At the B3PW91 level, the Ir_Sr defect in rock-salt OSr [Fm-3m, #225] (sublattice concentration 1/27) shows a calculated energy of the lowest unoccupied state relative to the highest occupied state of 1.711 eV, a net μ_spin per cell of 1 Bohr magnetons and a max. atomic spin moment m_s of 0.796 Bohr magnetons.
According to PBEsol+D3(BJ), the P_O defect (6-fold site) in Ca2Ga2O5 [Ima2, #46] (sublattice concentration 1/20) has a calculated energy of the lowest unoccupied state relative to the highest occupied state of 0.471 eV.
According to DD-r2SCANH, the V_P[0] defect (next to 3 Al and 1 In) in ordered In0.5Al0.5P0.5As0.5 [P1, #1] (calculated in a cell of 32 atoms) has a calculated energy of the lowest unoccupied state relative to the highest occupied state of 0.728 eV, a net μ_spin per cell of 1 Bohr magnetons and a max. atomic spin moment m_s of 0.118 Bohr magnetons.
According to optB88-vdW, the Al_In defect (site 2 of 2) in ordered In0.75Ga0.25As [Pmm2, #25] (sublattice concentration 1/12) has a calculated energy of the lowest unoccupied state relative to the highest occupied state of 0.017 eV.
At the optB88-vdW level, the Pb_Al defect in AlAs3In2 [P21, #4] (sublattice concentration 1/4) shows a calculated energy of the lowest unoccupied state relative to the highest occupied state of 0.000 eV.
At the DD-r2SCANH level, the Br_O defect in cristobalite-type GeO2 [P41212, #92] (sublattice concentration 1/16) shows a calculated energy of the lowest unoccupied state relative to the highest occupied state of 3.606 eV, a net μ_spin per cell of 1 Bohr magnetons and a max. atomic spin moment m_s of 0.173 Bohr magnetons.
At the WC level, the S_I defect (site 1 of 2) in a sheet of I2Zr (sublattice concentration 1/24) shows a calculated energy of the lowest unoccupied state relative to the highest occupied state of 0.137 eV.
According to DFT-HSE06, the Bi_Te defect in GeRhTe [Pbca, #61] (sublattice concentration 1/8) has a calculated energy of the lowest unoccupied state relative to the highest occupied state of 0.000 eV.
At the DFT-HSE06 level, the P_Sb defect (site 2 of 4) in AlAs2In5Sb4 [P1, #1] (sublattice concentration 1/12) shows a calculated energy of the lowest unoccupied state relative to the highest occupied state of 0.130 eV.
According to DFT-HSE06, CGe7Si4Sn4 [P1, #1] has a calculated energy of the lowest unoccupied state relative to the highest occupied state of 0.137 eV.
According to rVV10, the Si_Sb defect (site 4 of 5) in InSb5Te9 [P3m1, #156] (Si doping level: 20%) has a calculated energy of the lowest unoccupied state relative to the highest occupied state of 0.000 eV.
At the DSH+SOC level, Pb substituting for Ge (site 2 of 2) in Ag4CdGe2S7 [Cc] (1 in 4) shows a calculated energy of the lowest unoccupied state relative to the highest occupied state of 1.622 eV.
According to AM05, Cd6S5Se [P2/m, #10] has a calculated energy of the lowest unoccupied state relative to the highest occupied state of 0.000 eV.
At the DFT (LDA) level, the Sb_Se defect (site 3 of 4) in ordered In0.25Ga0.75Se [Imm2, #44] (sublattice concentration 1/16) shows a calculated energy of the lowest unoccupied state relative to the highest occupied state of 0.000 eV.
According to DFT-PBEsol, the Pb_Al defect in ordered In0.5Al0.5Sb [R3m, #160] (sublattice concentration 1/7) has a calculated energy of the lowest unoccupied state relative to the highest occupied state of 0.000 eV.
At the LC-ωPBE level, the Cd_Ag defect (site 2 of 2) in Ag3O8PdSc3 [C2/m, #12] (sublattice concentration 1/6) shows a calculated energy of the lowest unoccupied state relative to the highest occupied state of 0.000 eV, a net μ_spin per cell of 1 Bohr magnetons and a max. atomic spin moment m_s of 0.379 Bohr magnetons.
According to DFT (LDA), the C_O defect in α-cristobalite O2Si (C doping level: 6.25%) has a calculated energy of the lowest unoccupied state relative to the highest occupied state of 1.779 eV.
According to BLYP, Cl substituting for Te in Hg2STe [P-4m2] (1 in 8) has a calculated energy of the lowest unoccupied state relative to the highest occupied state of 0.000 eV.
At the DFT-HSE06 level, the Sn_As defect in Ag2AlAsS4 [P1, #1] (sublattice concentration 1/4) shows a calculated energy of the lowest unoccupied state relative to the highest occupied state of 0.558 eV, a net μ_spin per cell of 1 Bohr magnetons and a max. atomic spin moment m_s of 0.180 Bohr magnetons.
According to r2SCAN+D3(BJ), the Ge_Bi defect (6-fold site) in laitakarite (Bi4Se3) (sublattice concentration 1/16) has a calculated energy of the lowest unoccupied state relative to the highest occupied state of 0.000 eV.
At the DFT-HSE06 level, the Sb_Ge defect (site 6 of 8) in ordered GeS0.375Se0.125Te0.5 [Cm, #8] (Sb doping level: 12.5%) shows a calculated energy of the lowest unoccupied state relative to the highest occupied state of 0.000 eV and a calculated largest gap near E_F of 0.238 eV.
According to DFT-HSE06, the V_P[0] defect (site 3 of 8) in ordered Ga0.625Al0.375P [Pm, #6] (calculated in a cell of 32 atoms) (remark: doubtful: a missing or small moment may come from starting with too little spin, or none) has a calculated energy of the lowest unoccupied state relative to the highest occupied state of 0.000 eV, a net μ_spin per cell of 0.000 Bohr magnetons and a max. atomic spin moment m_s of 0.000 Bohr magnetons.
At the DFT-HSE06 level, Br substituting for S in MgZnS2 [P-4m2] (under +1.5% of biaxial strain in the (001) plane, 1 in 16) shows a calculated energy of the lowest unoccupied state relative to the highest occupied state of 0.000 eV.
At the DFT-HSE06 level, the V_Li[0] defect (next to 6 Cl) in ordered LiCl0.75Br0.25 [Pm-3m, #221] (calculated in a cell of 32 atoms) shows a calculated energy of the lowest unoccupied state relative to the highest occupied state of 0.000 eV.